Simulation summary

- chalcopyrite MgSnSb<sub>2</sub>, (110) face, 4.6 Å thick layer: DFT-HSE06 calculated minimum direct energy gap 1.410 eV
- Rb<sub>2</sub>NbO<sub>3</sub>F (I4mm, No. 107): DFT-r2SCAN calculated minimum direct energy gap 2.938 eV